DFT results

bare Co(0001), surface Co atom (bonded to H and 9 Co, and to C of the adsorbate; 0.1 Å above the adsorbate-free surface's top heavy atom) beside intact adsorbed AlMe2Cl, coverage 1.19 per nm²; r2SCAN ΔSCF on r2SCAN+rVV10 geometries (remark: its lab check passed, but had no case like this; partly dissociated, with a bond stretched by over 18%; at best metastable, as a reacted form is lower; about the mean of a spin-split line); cobalt 2p3/2 core-electron binding energy shift (ΔCEBE) from the same level in the substrate: -0.07 eV; Co 2p3/2 initial-state shift vs. the substrate line: -0.15 eV; relaxation contribution to the Co 2p3/2 chemical shift with respect to the substrate peak: 0.08 eV